1. C-type yttrium oxide, substitutional K on the Y site, Wyckoff 8a site with 6 O neighbours, mean distance 2.28 Å, chemical potentials set to the elemental phases: rev-vdW-DF2 with HSE06 band edges (remark: not checked against measurements) formation energy with Fermi level in mid gap 6.42 eV, most stable charge with Fermi level in mid gap -2 e
2. CCHCHCHCCC* dissociation into CCHCHCHC* and C2* on the Al/Co-terminated CoAl(110) surface: r²SCAN+rVV10//rev-vdW-DF2 (remark: the same calculation in rev-vdW-DF2 missed its lab check; the slab's lower magnetic state isn't used) activation barrier from the adsorbed reactant 0.27 eV
3. GaN (gallium nitride), substitutional Mo on the Ga site, global-minimum configuration found for each charge state: HSE (remark: not checked against measurements) lowest principal value of the elastic dipole (positive if it expands the crystal) (charge +1, Fermi level at the valence band top) 2.2 eV, middle principal value of the elastic dipole (positive if it expands the crystal) (charge +1, Fermi level at the valence band top) 7.7 eV, highest principal value of the elastic dipole (positive if it expands the crystal) (charge +1, Fermi level at the valence band top) 7.7 eV
4. isolated system of one neutral boron atom and one neutral molybdenum atom, lowest electronic state found, classical scattering, repulsive part of the potential, B projectile on a stationary Mo target, lab-frame energy: scalar-relativistic r²SCAN (remark: not checked against measurements) nuclear stopping cross section (at 111 eV) 47.5 eV Å², nuclear stopping cross section (at 334 eV) 81.4 eV Å², nuclear stopping cross section (at 1113 eV) 123 eV Å², nuclear stopping cross section (at 3338 eV) 158 eV Å²
5. wurtzite-structure GaN with 33.3% of its cation sites occupied by Sb, zero pressure, one Ga32Sb16N48 SQS: r²SCAN+rVV10 mean Bader charge of Ga 1.64 e, mean Bader charge of Sb 1.51 e, mean Bader charge of N -1.60 e
6. the reactant complex of the gas-phase reaction Hf(CH3O)(MeCp)2(CH3) + C6H5OH → Hf(OC6H5)(CH3O)(MeCp)(CH3) + MeCpH, singlet; second reactant: a molecular model of a phenolic hydroxyl; surface modeled: an oxidised carbon mask, or a resist; MeCpH: 1-methylcyclopentadiene: ωB97M-V//ωB97X-D3(BJ) (remark: not checked against measurements) enthalpy at 298 K relative to the separated reactants -42.2 kJ/mol
7. gaseous MoOCl3, 10 Pa in 100 Pa N2: ωB97M-V//PBE0-D3(BJ) (remark: not checked against measurements; a ground state's spin is unsure) log10 of the equilibrium fraction of formula units that are monomers (100 °C) -0.5, log10 of the equilibrium fraction of formula units that are monomers (200 °C) 0.0, log10 of the equilibrium fraction of formula units that are monomers (300 °C) 0.0, log10 of the equilibrium fraction of formula units that are monomers (400 °C) 0.0
8. Al substituting for one Si atom in the outermost atomic layer of Si-terminated IrSi(011), b < a < c setting: BEEF-vdW on rescaled rev-vdW-DF2 geometries (remark: the same calculation in rev-vdW-DF2 missed its lab check on pure metals) substitution energy (Al taken from solid Al, Si returned to solid Si) 0.02 eV, segregation energy (from the like site 4.5 Å deep, negative if this site is favored) -0.24 eV
9. interstitial B at the (112)[1-10] symmetric tilt grain boundary in C11b WSi2, one solute atom per 0.82 nm²: r²SCAN (remark: not checked against measurements) segregation energy from an interstitial site in bulk WSi2 (negative if bound) (most stable site) -2.26 eV
10. O-deficient, In-doped monoclinic ZrO2 (P21/c), 12.5% of cation sites holding In and 3.12% of O sites empty for charge neutrality, zero pressure, one Zr28In4O62 SQS: LDA mean static permittivity (at fixed strain) 18.5, lowest principal static permittivity (at fixed strain) 16.0, middle principal static permittivity (at fixed strain) 18.8, highest principal static permittivity (at fixed strain) 20.6
11. otherwise hydrogen-terminated Si(110) surface, reaction SiH2Cl2(g) → SiHCl2* + H* (dissociative adsorption) at two bonded surface atoms (bare Ge and bare Ge), slab model with a 1.25 nm² lateral cell: HSE06-D3(BJ)//r²SCAN+rVV10 (remark: r2SCAN+rVV10 missed its lab check on barriers) activation barrier (from the adsorbed state) 0.69 eV, transition-state energy (relative to the separated reactants) 0.14 eV, reverse barrier 2.15 eV, overall barrier (largest rise from any state to a later one) 0.69 eV
12. bare Cu(111), reaction HfCp2Me2 → HfC11H13* + CH3* (HfCp2Me2 = bis(cyclopentadienyl)dimethylhafnium), 0.88 nm² cell, gas at 10 Pa: transition-state theory on rev-vdW-DF2//r²SCAN+rVV10 (remark: this method missed its lab check on sticking probabilities; crowded by its periodic images; from a constrained structure, not a true saddle; the product can fall back, so it assumes a further step that takes 1 s; with estimated vibrations) log10 of the net rate per site in s⁻¹, ignoring competing reactions (150 °C) -9.0, log10 of the net rate per site in s⁻¹, ignoring competing reactions (250 °C) -10.0, log10 of the net rate per site in s⁻¹, ignoring competing reactions (350 °C) -10.7, log10 of the net rate per site in s⁻¹, ignoring competing reactions (450 °C) -11.1
13. a Si dangling bond (backed by one Ge, one O and one Si) near the interface of HfO2/SiO2 on Si0.75Ge0.25(001) strained to Si, 0.6 Å into the Si0.75Ge0.25 from interface 1, the upper (001) face of Si0.75Ge0.25 against SiO2, total charge 0, reaction: Si-H + HCl → Si-Cl + H2: r²SCAN (remark: one path at one site in one model; an end point may not be fully relaxed; not checked against measurements) forward barrier 2.62 eV, reverse barrier 2.16 eV, reaction energy (final less initial state) 0.46 eV
14. amorphous InGaZnO4 (cooled at 3 K/ps), O atom (bonded to 1 In, 1 Ga and 2 Zn; 2.57 Å from the defect) at interstitial H (charge +1; as a hydroxyl; nearest metals In at 2.3 Å, Zn at 2.4 Å, Zn at 2.4 Å, Ga at 2.7 Å and In at 2.8 Å): HSE06 on r²SCAN geometries (remark: such values missed their lab check; a learned potential made the glass; includes a lasting rearrangement of the glass) quadrupole coupling C_Q of ¹⁷O -3.24 MHz
15. monoclinic hafnium oxide, interstitial Ni, charge +3, spin 1/2, about C1 symmetry, nucleus: O with 4 Hf at 2.15 to 2.34 Å and 1 Ni at 2.42 Å, 2.42 Å from the atom with the most spin: PBEsol on HSE06 geometries isotropic ¹⁷O hyperfine coupling a -22.9 MHz, axial ¹⁷O hyperfine coupling b (A∥ = a + 2b) -20.1 MHz, quadrupole coupling eQVzz/h of ¹⁷O -3.55 MHz, net spin on the atom (in its Voronoi cell) 0.125 electrons
16. gas-phase ion-pair formation e⁻ + Mo(iPrCp) → Mo⁺ + iPrCp⁻ + e⁻: r²SCAN-D4//ωB97X-D3(BJ) (remark: not checked against measurements) thermochemical threshold energy at 0 K 7.88 eV
17. gas-phase dissociative ionization e⁻ + ZnHMe → ZnMe + H⁺ + 2 e⁻: B2GP-PLYP-D3(BJ)//ωB97X-D3(BJ) (remark: not checked against measurements) thermochemical threshold energy at 0 K 16.85 eV
18. SiHCl⁺ + I + 2e⁻ channel in electron ionization of gaseous SiHClI: B2GP-PLYP-D3(BJ)//ωB97X-D3(BJ) (remark: not checked against measurements) thermochemical threshold energy at 0 K 10.98 eV
19. breakdown of Mo(OH)F4 already adsorbed on molybdenum (110) into MoF4* and OH*: rev-vdW-DF2 (remark: this method missed its lab check) activation barrier from the adsorbed reactant 0.12 eV
20. second intermediate in the aqueous cleavage of the Si-O bond of Si(OH)F2-OSiH3 (a cluster model of SiO2) by F⁻ with NH4⁺, 3 further explicit waters, etchant at 1 mol/L, its parts already together, associative path; at this point: adduct: B3LYP-D4/C-PCM Si-O distance (bond to the leaving group) 1.749 Å
21. SiClI2 on Co/Si-terminated CoSi(100): rev-vdW-DF2 net Bader charge on the adsorbate -0.13 e, work function change on adsorption (one adsorbate per 1.17 nm²) 0.21 eV, highest harmonic wavenumber of the adsorbate 501 cm-1
22. zinc-blende GaP [F-43m], H migration by the interstitial mechanism, path: the lowest for long-range travel, charge +1: GGA-PBEsol (remark: not checked against measurements) lowest principal value of the saddle's elastic dipole less the ground state's orientation average (positive if it expands the crystal) -6.8 eV, middle principal value of the saddle's elastic dipole less the ground state's orientation average (positive if it expands the crystal) -1.9 eV, highest principal value of the saddle's elastic dipole less the ground state's orientation average (positive if it expands the crystal) -1.6 eV
23. MgO in the rock-salt structure with Ca occupying 8 of the 16 Mg sites in the cell, SG P1, 1 SQS cell, unstressed: GGA-PBEsol (remark: not checked against measurements) lowest zone-center optical phonon (32-atom cell, no LO-TO splitting) 79 cm-1, highest zone-center optical phonon (32-atom cell, no LO-TO splitting) 575 cm-1
24. clean (0001) surface of ruthenium, bis(ethylcyclopentadienyl)ruthenium adsorbed on a full inhibitor layer of iodoethane (bound by EtI → C2H4* + I* + ½ H2; 2.5 per nm²), 1.57 nm² supercell, gas pressure 10 Pa: transition-state theory on rev-vdW-DF2//r²SCAN+rVV10 (remark: not checked against measurements; with estimated vibrations) log10 of the equilibrium fractional coverage by the intact molecule, ignoring reactions (250 °C) -7.5